{"formula": "ScAu3Al", "sg": "C2/m", "xc": "DFT-r2SCAN", "imaginary part of the interband dielectric function at 0.5 eV": 39, "imaginary part of the interband dielectric function at 0.75 eV": 32, "imaginary part of the interband dielectric function at 1 eV": 31, "imaginary part of the interband dielectric function at 1.25 eV": 32, "imaginary part of the interband dielectric function at 1.5 eV": 28, "imaginary part of the interband dielectric function at 2 eV": 23}
{"formula": "orthorhombic LuNiSi₃", "sg": "Cmmm, no. 65", "xc": "DFT-r2SCAN", "imaginary part of the interband dielectric function at 3 eV": 17, "imaginary part of the interband dielectric function at 5 eV": 12}
{"formula": "tetragonal SrMg₄Sn₃", "sg": "P4/mmm, no. 123", "xc": "DFT-r2SCAN", "imaginary part of the interband dielectric function at 0.5 eV": 1.6, "imaginary part of the interband dielectric function at 0.75 eV": 1.7, "imaginary part of the interband dielectric function at 1 eV": 3.4, "imaginary part of the interband dielectric function at 1.25 eV": 6.2, "imaginary part of the interband dielectric function at 1.5 eV": 12, "imaginary part of the interband dielectric function at 2 eV": 18}
{"formula": "orthorhombic YPd₆Au₆", "sg": "Immm, no. 71", "xc": "DFT-r2SCAN", "imaginary part of the interband dielectric function at 3 eV": 11, "imaginary part of the interband dielectric function at 5 eV": 5.8}
{"formula": "orthorhombic Zr₄Al₁₁Si", "sg": "Pmmm, no. 47", "xc": "DFT-r2SCAN", "imaginary part of the interband dielectric function at 3 eV": 18, "imaginary part of the interband dielectric function at 5 eV": 13}
{"formula": "rhombohedral Sr₃Pd₇Al₂", "sg": "R3̄m, no. 166", "xc": "DFT-r2SCAN", "imaginary part of the interband dielectric function at 0.5 eV": 67, "imaginary part of the interband dielectric function at 0.75 eV": 51, "imaginary part of the interband dielectric function at 1 eV": 32, "imaginary part of the interband dielectric function at 1.25 eV": 22, "imaginary part of the interband dielectric function at 1.5 eV": 21, "imaginary part of the interband dielectric function at 2 eV": 16}
{"formula": "TiPd14Ag", "sg": "P4/mmm", "xc": "DFT-r2SCAN", "imaginary part of the interband dielectric function at 0.5 eV": 98, "imaginary part of the interband dielectric function at 0.75 eV": 79, "imaginary part of the interband dielectric function at 1 eV": 59, "imaginary part of the interband dielectric function at 1.25 eV": 47, "imaginary part of the interband dielectric function at 1.5 eV": 36, "imaginary part of the interband dielectric function at 2 eV": 24}
{"formula": "orthorhombic MgRuB₂", "sg": "Pnma, no. 62", "xc": "DFT-r2SCAN", "imaginary part of the interband dielectric function at 3 eV": 11, "imaginary part of the interband dielectric function at 5 eV": 8.4}
{"formula": "monoclinic C₁₈H₈N₅S₂", "sg": "P2₁/m, no. 11", "xc": "r²SCAN+rVV10", "imaginary part of the interband dielectric function at 0.5 eV": 1.8, "imaginary part of the interband dielectric function at 0.75 eV": 1.5, "imaginary part of the interband dielectric function at 1 eV": 0.37, "imaginary part of the interband dielectric function at 1.25 eV": 4.9, "imaginary part of the interband dielectric function at 1.5 eV": 4.0, "imaginary part of the interband dielectric function at 2 eV": 3.9}
{"formula": "Y2Pd2Pb", "sg": "P4/mbm", "xc": "DFT-r2SCAN", "imaginary part of the interband dielectric function at 3 eV": 14, "imaginary part of the interband dielectric function at 5 eV": 6.2}
{"formula": "trigonal YScAg₂Sn₂", "sg": "P3m1, no. 156", "xc": "DFT-r2SCAN", "imaginary part of the interband dielectric function at 0.5 eV": 3.6, "imaginary part of the interband dielectric function at 0.75 eV": 16, "imaginary part of the interband dielectric function at 1 eV": 17, "imaginary part of the interband dielectric function at 1.25 eV": 15, "imaginary part of the interband dielectric function at 1.5 eV": 21, "imaginary part of the interband dielectric function at 2 eV": 28}
{"formula": "BaAu3", "sg": "Pmmm", "xc": "DFT-r2SCAN", "imaginary part of the interband dielectric function at 0.5 eV": 3.7, "imaginary part of the interband dielectric function at 0.75 eV": 4.6, "imaginary part of the interband dielectric function at 1 eV": 4.8, "imaginary part of the interband dielectric function at 1.25 eV": 6.7, "imaginary part of the interband dielectric function at 1.5 eV": 15, "imaginary part of the interband dielectric function at 2 eV": 14}